Calculated properties

HfF4(100) with one added HfF4 unit, reaction HfI* + F* + HI(g) → HfI2* + HF(g) at the added Hf atom (originally bonded to 6 F), 1.52 nm² cell / HSE06-D3(BJ)//r²SCAN+rVV10 (remark: not checked against measurements) / energy change on ligand uptake 0.22 eV
surface-fluorinated monoclinic HfO2(-111) (F coverage: 18.3 atoms/nm²), reaction Hf(NMe2)* + F* + Ga(NMe2)3(g) → Hf(NMe2)2* + GaF(NMe2)2(g) at a top Hf atom (originally bonded to 6 F; already out on the surface, 6.3 Å from its lattice site), in a rebuilt form of the surface, 1.31 nm² cell / HSE06-D3(BJ)//r²SCAN+rVV10 (remark: not checked against measurements; includes a rearrangement of the surface; the surface has many rebuilt forms, and lower ones may exist; the surface is metastable, as it has a lower form) / energy change on ligand uptake 0.25 eV